We ran rev-vdW-DF2 on the surface reaction CHC(ads) + O(ads) → C2(ads) + OH(ads) on Ru(0001) (remark: not checked against measurements) and found that its ΔrE for separately adsorbed species is 1.21 eV.

We ran rev-vdW-DF2//r²SCAN+rVV10 on RuO4 adsorbed on a full inhibitor layer of trimethoxy(propyl)silane (bound by Si(nPr)(OMe)3 + H* → SiC5H13O2* + CH4O; 2.8 per nm²), less one molecule per cell, on amorphous SiO2 with 4.1 OH/nm² (in-plane cell area 1.45 nm²) (remark: not checked against measurements; one patch of a glass that a learned potential made; the slab has a lower form) and found that its adsorption energy for molecular (undissociated) adsorption, negative if favorable is -0.55 eV.

We ran r2SCAN on an In atom (neighbours O at 2.09, 2.11, 2.12 and 2.22 Å; nearest metal Ga at 3.08 Å; 1.76 Å from the defect) at an O vacancy (charge +1; the missing O was bonded to 1 In and 2 Ga; nearest metals In at 1.8 Å, Ga at 1.8 Å, Ga at 2.8 Å, Ga at 3.2 Å and Zn at 3.6 Å) in low-density a-InGaZnO4 model with ρ = 4.75 g·cm⁻³ (remark: not checked against measurements; a learned potential made the glass; this method's Ga and In couplings were 30 to 70% too small in two measured radicals; the isotropic part lacks core polarization; this form is never the stable one in HSE06) and found that its a_iso(¹¹⁵In) is 1352 MHz, its principal ¹¹⁵In hyperfine coupling constant of least magnitude is 1302 MHz, its principal hyperfine parameter Aii of ¹¹⁵In (second largest in magnitude) is 1308 MHz and its ¹¹⁵In HFCC (largest-magnitude principal component) is 1446 MHz.

We ran DD-r²SCAN on a Mn-for-Hf substitution in monoclinic hafnium oxide (#14) (spin-polarized, total moment 4 μB at charge state -1 and 5 μB at charge state -2) (remark: other motions may carry the capture; the host also self-traps holes; such barriers missed their lab check, and real ones can be far lower) and found that its hole capture barrier from Marcus theory (initial charge state -2) is 0.42 eV.